DFT results

At the PBEsol level, PtCoBa2N [P4/mmm] (under 6 GPa) shows a (V − V0)/V0 of -6.969 %.

At the BLYP level, ScGe3O6H3 [R3m] (under 1.5 GPa) shows a CBM effective mass of 0.83 m_0.